PET-MAD-S 1.6 (machine-learned potential) run on In3Ga4PAs6 in Cm, Si_Ga (site 3 of 4), 1 in 12 finished: energy of substitution = 1.0 eV
DFT-HSE06 run on potassium thallium vanadium selenide (K2TlVSe4) in I-42m, (001) face, 11.4 Å film finished: valence band maximum below the vacuum level = 5.9 eV